DFT results

Task: estimate the r2SCAN+rVV10 result for the reaction O-H* + Hf(MeCp)2Me2 → O-Hf(MeCp)Me2* + MeCpH (Hf(MeCp)2Me2 = dimethylbis(methylcyclopentadienyl)hafnium) at a full inhibitor layer of acetic acid (bound by AcOH + OH* → C2H3O2* + H2O; 6.7 per nm²), less one molecule per cell, on amorphous HfO2 with 6.7 OH per nm² (1.19 nm² cell) (remark: not checked against measurements; a higher saddle may lie on the way; a surface atom is drawn up, over an unknown barrier; from a constrained structure, not a true saddle; one patch of a glass that a learned potential made; the true top may be higher).
Answer: apparent barrier (transition state vs. separated reactants) 1.56 eV, reaction barrier from the adsorbed state 2.37 eV and ΔE$_{TS}$, inhibited minus uninhibited surface, each at its best site 1.61 eV

Q: What does r2SCAN meta-GGA give for an O atom (bonded to 1 In, 1 Ga and 1 Zn; 2.86 Å from the defect) at an O vacancy holding one H (charge -1; as H on metal; the missing O was bonded to 1 In, 1 Ga and 2 Zn; nearest metals Ga at 1.7 Å, Zn at 1.9 Å, In at 2.4 Å, Zn at 2.5 Å and Ga at 3.5 Å) in amorphous InGaZnO4 (cooled at 3 K/ps) (remark: not checked against measurements; a learned potential made the glass; it may ionize in a larger cell; metals trap two of the electrons, and in HSE06 such forms are almost never as stable as charge +1; without the cell's charged background, about 0.2 eV higher per unit of positive charge; with the core hole its sign may differ)?
A: The initial-state O 1s core-level binding energy shift relative to the O average in the defect-free film is -0.65 eV and the O 1s binding energy shift in the initial-state approximation, relative to the same atom without the defect is -0.42 eV.